PET-OMat-S (machine-learned potential) gives Pd2Cu13 in P-1 an E_f of -0.05 eV per atom.

DFT-PBEsol predicts that GeTi₃ in No. 223 has an E_f of -0.48 eV per atom.